Calculated properties

* MgGa5 intermetallic (space group #12), (110) slab, film 11.0 angstroms in thickness: MACE-MPA-0 (machine-learned potential) E_surf 0.50 J m-2
* ordered BaCd0.5Zn0.5OS(11-20) surface (space group #156), film 6.1 angstroms in thickness: SevenNet-0+D3(BJ) (machine-learned potential) E_surf 0.63 J m-2